Computed values

Q: What does vdW-DF2 give for Ag(111) with adsorbed H2O and no other surface species or termination layer (coverage 0.87 per nm², intact) (remark: the same calculation in r2SCAN+rVV10 missed its lab check)?
A: The adsorption energy, negative when adsorption is favourable is -0.21 eV.

Q: What does HSE06 on r²SCAN geometries give for an O atom (neighbours Zn at 1.99 Å (which has 4 O), Zn at 1.99 Å (4 O), In at 2.16 Å (5 O), In at 2.26 Å (6 O); 2.7 Å from the defect) at interstitial H (charge 0; as H on metal; nearest metals Zn at 1.7 Å, In at 2.0 Å, Zn at 3.1 Å, In at 3.2 Å and Ga at 3.3 Å) in amorphous In-Ga-Zn-O (In:Ga:Zn = 2:1:2) (remark: a learned potential made the glass; the structure isn't a minimum in HSE06; this form is never the stable one in HSE06)?
A: The site-projected s spin magnetisation (PAW sphere) is 0.003 electrons and the spin-up minus spin-down p occupancy of the atom's PAW sphere is 0.071 electrons.

Q: What does ωB97M-V//ωB97X-D3(BJ) give for the gas-phase dissociation GeH2(NMe2)2⁺ → GeH(NMe2)2 + H⁺ (remark: not checked against measurements)?
A: The ΔE of dissociation at 0 K is 9.43 eV.

Q: What does DFT (r2SCAN) give for an O atom (bonded to 2 In and 1 Ga; 2.86 Å from the defect) at an O vacancy (charge 0; the missing O was bonded to 2 Ga and 1 Zn; nearest metals Zn at 1.5 Å, Ga at 1.5 Å, Ga at 2.6 Å, In at 3.3 Å and In at 3.8 Å) in low-density amorphous structure of InGaZnO4 at 5.24 grams per cubic centimetre (remark: such values missed their lab check; a learned potential made the glass; includes a lasting rearrangement of the glass; the sign means little, as η is near 1)?
A: The C_Q(¹⁷O) is 2.92 MHz and the EFG asymmetry parameter η is 0.90.

Task: estimate the HSE06 on r²SCAN geometries result for In2O3 in the Ia-3 structure with 3.12% substitution of In by Sn (9.5×10²⁰ cm⁻³) (periodic array of neutral dopants, site beside 6 O, at the undoped r2SCAN lattice, site symmetry -3, no spin-orbit coupling) (remark: this method missed its lab check; another form is close in energy, and other methods may prefer it).
Answer: height of the Fermi level above the valence band top 3.663 eV, increase in the optical gap ΔE_g,opt 1.088 eV, m*_e,opt 0.370 m₀ and intraband plasma frequency 1.89 eV

Task: estimate the DFT (r2SCAN) result for an O vacancy plus added NH near the interface between amorphous Al2O3 and the amorphous InGaZnO4 beneath it (6.4 Å into the amorphous InGaZnO4 from interface 1) (remark: one site in one model; the glass itself may hold the carrier; the passivant doesn't stay bonded at the defect; includes a wider rearrangement of the stack; the same calculation in HSE06 missed its lab check).
Answer: thermodynamic charge-state transition energy (+4/0) measured from the valence band top of amorphous InGaZnO4 0.90 eV

Task: estimate the transition-state theory on r²SCAN+rVV10 result for the reaction Ru(tmm)(CO)3 → Ru(tmm)(CO)2* + CO (Ru(tmm)(CO)3 = tricarbonyl(trimethylenemethane)ruthenium) at a full inhibitor layer of ethanol (bound by EtOH + OH* → C2H5O* + H2O; 5.9 per nm²) on OH-terminated amorphous HfO2 (6.7 OH nm⁻²) (1.19 nm² cell, gas at 10 Pa) (remark: not checked against measurements; from a constrained structure, not a true saddle; one patch of a glass that a learned potential made; with estimated vibrations).
Answer: log10(A / s⁻¹) for the reaction from the adsorbed state at 250 °C 13.2

Task: estimate the hybrid DFT (HSE06) result for interstitial H near the interface of nitrided SiO2 on the polar faces of 4H-SiC (1.5 Å into the amorphous SiO2 from interface 1, the Si face, (0001), of 4H-SiC against nitrided SiO2, bonded to 1 C at charge +2, bonded to 1 C at charge -1) (remark: one site in one model; this method missed its lab check).
Answer: C-13 Fermi contact hyperfine constant A_iso of the most spin-polarized atom, charge state +2 71.3 MHz

Q: What does vdW-DF2 give for Ru(acac)3 adsorbed on Ru(0001), with a quarter layer of O in hcp hollows (2×2) (coverage 0.57 per nm², intact) (remark: partly dissociated, with a bond stretched by over 18%)?
A: The shortest Ru_ads–O_surf bond distance is 2.05 Å.

Task: estimate the r²SCAN+rVV10 result for a 6-atom Rh cluster on hydroxylated α-Al2O3(0001), with 15.3 bridging OH per nm² (lowest heaped or upright form).
Answer: smallest Rh-Rh separation within the cluster 2.49 Å, minimum distance to surface H atoms 2.22 Å, overall charge state of the cluster from Bader charge analysis 0.03 e, total Hirshfeld spin moment of the cluster 9.8 μ_B and cluster–support adhesion energy, E_adh (gas-phase cluster fixed in the adsorbed geometry as reference, positive for binding) 2.52 eV

Task: estimate the harmonic transition-state theory on RPBE//rev-vdW-DF2 result for the reaction Rh(acac)(cod)* → Rh(cod)* + acac* on Rh(111) precovered with 5.7 NH per nm² (1.57 nm² cell, acac: acetylacetonate, cod: 1,5-cyclooctadiene) (remark: may be too fast, as any rise to the separated fragments isn't counted; the reactant is unbound in this method, so this means little).
Answer: log10 k_fwd (s⁻¹) at 200 °C -17.0, log10 k_fwd (s⁻¹) at 300 °C -12.0 and log10 k_fwd (s⁻¹) at 400 °C -8.5

Task: estimate the optB88-vdW//rev-vdW-DF2 result for SiHI surface species on a NbSi2(10-12) slab with silicon termination (remark: the same calculation in rev-vdW-DF2 missed its lab check).
Answer: formation energy relative to SiH4(g), HI(g) and H2(g) -1.62 eV

Q: What does HSE06 on r²SCAN geometries give for an In atom (neighbours O at 2.07, 2.11, 2.16, 2.20 and 2.46 Å; nearest metal In at 3.05 Å; 2.33 Å from the defect) at an O vacancy (charge +1; the missing O was bonded to 4 In; nearest metals In at 2.2 Å, In at 2.3 Å, In at 2.5 Å, In at 2.7 Å and Ga at 3.3 Å) in amorphous In-Ga-Zn oxide (In:Ga:Zn = 4:1:1) (remark: a learned potential made the glass; it may ionize in a larger cell; this form is never the stable one in HSE06)?
A: The site-projected s spin magnetisation (PAW sphere) is 0.050 electrons, the spin-up minus spin-down p occupancy of the atom's PAW sphere is 0.029 electrons and the net spin of d character in the atom's projector augmented-wave sphere is 0.008 electrons.

Task: estimate the r²SCAN-D4//ωB97X-D3(BJ) result for the gas-phase dissociative electron attachment e⁻ + MgH(OiPr) → MgH + OiPr⁻ (remark: not checked against measurements).
Answer: thermochemical threshold E_th(0 K) 2.28 eV

Task: estimate the DFT (r2SCAN) result for a Ga atom (bonded to 5 O; 3.88 Å from the defect) at interstitial H (charge +1; as a hydroxyl; nearest metals Ga at 2.4 Å, Ga at 2.5 Å, Ga at 2.6 Å, Ga at 2.7 Å and Ga at 3.2 Å) in am-Ga2O3 (remark: not checked against measurements; a learned potential made the glass; without the cell's charged background, about 0.2 eV higher per unit of positive charge; with the core hole its sign may differ).
Answer: initial-state ΔBE(Ga 1s) vs. the Ga mean in the defect-free film 0.11 eV and ΔE_B(Ga 1s, initial state) with respect to the same site in the defect-free cell 0.12 eV

Q: What does B2GP-PLYP-D3(BJ)//ωB97X-D3(BJ) give for the gas-phase dissociative electron attachment e⁻ + AsCl2(NEtMe) → AsCl(NEtMe)⁻ + Cl (remark: not checked against measurements)?
A: The thermochemical threshold E_th(0 K) is 1.92 eV.

Task: estimate the rev-vdW-DF2//r²SCAN+rVV10 result for H2 adsorbed on a full inhibitor layer of methanethiol (bound by MeSH → CH3S* + ½ H2; 7.8 per nm²) on bare Mo(110) (1.54 nm² cell) (remark: r2SCAN+rVV10 missed its lab check on layers' densities and losses).
Answer: adsorption energy of the intact molecule, negative when bound -0.05 eV

Task: estimate the PBEsol + transition-state theory with r²SCAN vibrations result for an adsorbed Si atom on Rh/Si-terminated RhSi(101) (MnP type) (top atoms shifted to the lowest form found in the cut's own cell) (remark: the same calculation in r2SCAN missed its lab check on pure metals' adatoms).
Answer: log10 of the defect diffusion coefficient along [010] in cm²/s at 300 °C -5.1, lg(δD) for surface mass transport parallel to [010], δD in cm³/s, T = 100 °C, stoichiometric crystal -27.9, lg(δD) for surface mass transport parallel to [010], δD in cm³/s, T = 300 °C, stoichiometric crystal -21.6 and lg(δD) for surface mass transport parallel to [010], δD in cm³/s, T = 400 °C, stoichiometric crystal -19.8

Task: estimate the ωB97M-V/SMD//B3LYP-D4 result for Si-O bond scission in Si(OSiH3)2(CH3)-OSiH3 (low-k SiCOH cluster model) by aqueous HF2⁻ in the presence of NH4⁺ (3 further explicit waters, etchant at 1 mol/L, its parts already together, associative path) (remark: this method missed its lab check; in ωB97M-V/SMD it lies below a neighboring minimum, so is no barrier from that side).
Answer: activation free energy from the separated reactants to the first transition state (Si–F bond formation) at 25 °C 62.3 kJ/mol and ΔG‡ of the second TS (Si–O scission with H transfer, 25 °C) measured from the separated reactants 62.9 kJ/mol

Q: What does PBE0-D3(BJ)//ωB97X-D3(BJ) give for the gas-phase dissociative electron attachment e⁻ + RuCpH → RuCp + H⁻ (remark: not checked against measurements)?
A: The thermochemical threshold E_th(0 K) is 2.49 eV.

Q: What does B2GP-PLYP-D3(BJ)//ωB97X-D3(BJ) give for gas-phase WO2H2 fragmenting into W(O)H2 and atomic oxygen (remark: not checked against measurements)?
A: The bond cleavage energy at 0 K is 7.71 eV.

Task: estimate the ωB97M-V//ωB97X-D3(BJ) result for the gas-phase protolysis Ir(EtCp)(cod) + CH3OH → Ir(CH3O)(cod) + EtCpH (EtCpH: 1-ethylcyclopentadiene, cod: 1,5-cyclooctadiene).
Answer: κ_Eck at 100 °C for the highest-lying TS 1, κ_Eck at 200 °C for the highest-lying TS 1, κ_Eck at 300 °C for the highest-lying TS 1 and κ_Eck at 400 °C for the highest-lying TS 1

Task: estimate the DFT (r2SCAN) result for Ni replacing Al at the coincidence interface of NiAl(110) with O-terminated α-quartz SiO2(0001) (substituting for Al 3.4 Å from the interface plane, one antisite atom per 1.74 nm², matched at 15:8 surface cells, rotated by 30°, SiO2 strained by 2.9% and 0.8%) (remark: not checked against measurements; an idealized interface, with no sites tried inside the SiO2; the partner has distorted).
Answer: segregation energy from substitutional solution in the NiAl bulk (negative when the solute is bound) -0.12 eV

Task: estimate the DFT (PBEsol) result for the point defect O_i in β-Si3N4 (neutral).
Answer: on-site force constant of O along the softest direction 5.1 eV/Å², intermediate principal value of the onsite force-constant tensor Φ_ii of the oxygen atom 13.0 eV/Å² and on-site force constant of O along the stiffest direction 24.3 eV/Å²

Task: estimate the DFT (r2SCAN) result for Ta on Si's site in zinc-blende SiGe (F-43m) (an ordered alloy, net spin 0 μB at charge +1 and 1 μB at charge 0, in a metastable form at charge +1) (remark: one charge would lose its carrier to a band; this method missed its lab check).
Answer: (0/+) charge transition level above the VBM -0.02 eV and (0/+) charge transition level below the CBM 0.80 eV

Q: What does r²SCAN-D4//ωB97X-D3(BJ) give for electron-impact ion-pair formation from gas-phase GaOI giving GaI⁺ and O⁻ (remark: not checked against measurements)?
A: The thermochemical threshold E_th(0 K) is 10.98 eV.

Task: estimate the transition-state theory on optB88-vdW//r²SCAN+rVV10 result for ZrCl4 adsorbed on amorphous SiO2 with 4.1 OH per nm² (1.45 nm² cell, gas at 10 Pa) (remark: not checked against measurements; one patch of a glass that a learned potential made; the slab has a lower form).
Answer: log10 of the fractional coverage of physisorbed or chemisorbed intact molecules in equilibrium with the gas at 250 °C, not counting reactions -1.9

Task: estimate the RPBE ΔSCF on r²SCAN+rVV10 geometries result for TiN(111), with a full layer of F in the places of the next N (remark: its lab check passed, but had no case like this; an idealized termination).
Answer: E_B(N 1s) in the bulk (interior line, E_F = 0, calibrated to one experimental peak) 397.22 eV

Task: estimate the r²SCAN+rVV10 result for one CH4 molecule in amorphous SiOCN containing 11 atomic percent hydrogen (modeled as Si40O40N18C10H14) (at one cell's lowest site, centred 2.6 Å from the nearest atom of the undisturbed glass, closest contact H to H 2.35 Å, at rest) (remark: the glass is a bond-switching model).
Answer: net AIM charge on the molecule 0.00 e, maximum intramolecular bond distance 1.093 Å, greatest distance moved by any atom of the glass 0.06 Å and host strain energy 0.00 eV

Task: estimate the a collision-limit estimate on ωB97M(2)//PBE0-D3(BJ) result for the gas-phase reaction Ta(NEt)I3 → Ta(NEt)I2 + I (remark: not checked against measurements).
Answer: log10 k_∞ (s⁻¹), upper bound, 200 °C -19.9, log10 k_∞ (s⁻¹), upper bound, 300 °C -13.3 and log10 k_∞ (s⁻¹), upper bound, 400 °C -8.6

Q: What does r²SCAN-D4//ωB97X-D3(BJ) give for gaseous Cu(acac)2⁺ (triplet, cation of: bis(acetylacetonato)copper) (remark: the singlet is spin-contaminated, so the true gap is probably about twice this; a ground state's spin is unsure)?
A: The singlet–triplet electronic energy gap (E_S − E_T) is 0.05 eV.

Task: estimate the DFT (PBEsol) result for TaN (Fm-3m) (in shear on (001) along [110], other stresses relaxed) (remark: in r2SCAN the structure is unstable, or nearly so, even before it's strained).
Answer: true shear stress at a shear strain of 35% 24.3 GPa, true shear stress at a shear strain of 38.5% 27.2 GPa, true shear stress at a shear strain of 42% 28.3 GPa, true shear stress at a shear strain of 43.8% 27.8 GPa and true shear stress at a shear strain of 45.5% -2.76 GPa